Calculations on a Cu4 Ga1 Y5(110) slab (No. 123) (9.7 Å thick film) with LDA yield a work function of 3.56 eV.
With r²SCAN, we obtain for an Au2 Mg4 Pd1(0001) slab (No. 166) (14.6 Å thick film) a work function of 3.46 eV.
With SCAN+rVV10, we obtain for a neutral H interstitial in CuPbAsS3 (Pmn21) (24-atom cell) a net spin moment of the cell of 1 μB and a largest spin moment on one atom of 0.313 μB.
With PET-OMAD-S (machine-learned potential), we obtain for the point defect N<sub>C</sub> in C1 O1 Ti2 (No. 141) (1 out of 8) a substitution energy of -1.65 eV.